Calculated properties

triclinic ordered Hf0.25Zr0.75O2 in P1, neutral missing O atom (v_O), 1a site (0.81, 0.75, 0.3), O-rich conditions / r²SCAN / formation energy 6.32 eV
trigonal Ca4Ta2O9 in P-3c1, neutral missing Ta atom (v_Ta), Ta-rich / r²SCAN / formation energy 16.13 eV
orthorhombic YIrAl in Pnma, neutral missing Y atom (v_Y), Y-rich / r²SCAN / formation energy 3.81 eV
FeSi-type PdGa, neutral missing Ga atom (v_Ga), Ga-rich / r²SCAN / formation energy 1.94 eV
alpha-V2O5, neutral missing vanadium atom (Va_V), V-rich / r²SCAN+rVV10 / formation energy 11.52 eV
tetragonal SrAg2V4O12 in P4/nbm, neutral missing Sr atom (Va_Sr), Sr-rich / r²SCAN / formation energy 10.29 eV
monoclinic Sb2S3 in C2/m, neutral missing Sb atom (v_Sb), Wyckoff 4i, x = 0.01, y = 0, z = 0.29, antimony-rich growth / r²SCAN+rVV10 (remark: ends as S on Sb's site beside a vacancy of S) / formation energy 2.03 eV
β-FeSi2, neutral missing Fe atom (v_Fe), Wyckoff site 8f, x = 0, y = 0.19, z = 0.19, Fe-rich chemical potential / r²SCAN / formation energy 3.53 eV
β-HgS in F-43m, neutral Hg vacancy, Hg-rich / r²SCAN+rVV10 / formation energy 2.19 eV
orthorhombic GdScO3 in Pnma, neutral missing Gd atom (v_Gd), Gd-rich / r²SCAN / formation energy 12.68 eV
tetragonal Sc2NiPtC in P4/mmm, neutral missing C atom (v_C), C-rich / r²SCAN / formation energy 0.23 eV
tetragonal ordered MgSn0.5Si0.5N2 in I-42m, neutral missing N atom (v_N), N-rich / r²SCAN / formation energy 3.29 eV
orthorhombic BaPbSi2O6 in Cmcm, neutral missing O atom (v_O), 16h site at (0.24, 0.15, 0.05), O-rich conditions / r²SCAN / formation energy 5.42 eV
tetragonal CoNiSi4 in P4/mmm, neutral missing Co atom (v_Co), Co-rich / r²SCAN / formation energy 2.88 eV
tetragonal ordered ZnSn0.5Ge0.5As2 in I-4, neutral missing Ge atom (v_Ge), Ge-rich / r²SCAN (remark: ends as As on Ge's site beside a vacancy of As) / formation energy 1.78 eV
tetragonal Ba2AgGa3Al4 in P-4m2, neutral missing Ga atom (v_Ga), 1b site (0.5, 0.5, 0), under Ga-rich conditions / r²SCAN (remark: ends as Al on Ga's site beside a vacancy of Al) / formation energy 1.42 eV
orthorhombic BaAgP3O9 in P212121, neutral missing Ag atom (v_Ag), Ag-rich / r²SCAN / formation energy 1.07 eV
rhombohedral ordered MgSe0.5S0.5 in R-3m, neutral missing Se atom (v_Se), Se-rich / r²SCAN / formation energy 4.38 eV
Rh2O3(II)-type In2O3, neutral missing O atom (v_O), O-rich chemical potential, lattice site 4c, frac. coords. [0, 0.96, 0.25] / r²SCAN / formation energy 3.69 eV
hexagonal LaPt5 in P6/mmm, neutral missing La atom (v_La), La-rich / r²SCAN / formation energy 6.33 eV
hexagonal ordered W0.875Mo0.125Se2 in P-6m2, neutral missing W atom (v_W), 1a site (0, 0, 0), W-rich conditions / r²SCAN+rVV10 / formation energy 5.42 eV
CaAs in P-62m, neutral Ca vacancy, site 3f at 0.32 0 0, Ca-rich / r²SCAN+rVV10 / formation energy 4.18 eV
rhombohedral ordered Cd0.8Zn0.2S in R3m, neutral missing Zn atom (v_Zn), Zn-rich / r²SCAN / formation energy 3.98 eV
orthorhombic In4Te3 in Pnnm, neutral missing Te atom (v_Te), 4g site at (0.36, 0.78, 0), under Te-rich conditions / r²SCAN+rVV10 / formation energy 1.98 eV
cubic Ca6HfO8 in Fm-3m, neutral missing O atom (v_O), 24e site (0.22, 0, 0), under O-rich conditions / r²SCAN / formation energy 7.20 eV
rhombohedral MgSnO3 in R3c, neutral missing Mg atom (v_Mg), Mg-rich / r²SCAN / formation energy 9.84 eV
orthorhombic ScTaO4 in Pnc2, neutral missing O atom (v_O), O-rich chemical potential, lattice site 4c, frac. coords. [0.19, 0.21, 0.29] / r²SCAN / formation energy 6.78 eV
tetragonal PrTiGe in P4/nmm, neutral missing Pr atom (v_Pr), Pr-rich / r²SCAN (remark: Another defect let the crystal relax to a form that is 10 meV per atom lower, so the crystal may be unstable, though in a metal so small a gain may come from the sampling of k-points) / formation energy 2.99 eV
Sr3Ir4Sn13 in Pm-3n, neutral Sr vacancy, Sr-rich / r²SCAN (remark: Another defect let the crystal relax to a form that is 3 meV per atom lower, so the crystal may be unstable, though in a metal so small a gain may come from the sampling of k-points) / formation energy 3.02 eV
trigonal ordered Mg0.5Hg0.5S in P3m1, neutral missing Mg atom (v_Mg), Mg-rich / r²SCAN / formation energy 5.52 eV
CdAl4As4S in R3m, neutral S vacancy, S-rich / r²SCAN / formation energy 3.21 eV
LaBiO4 in C2/c, neutral O vacancy, site 8f at 0.16 0.29 0.66, O-rich / r²SCAN / formation energy 1.01 eV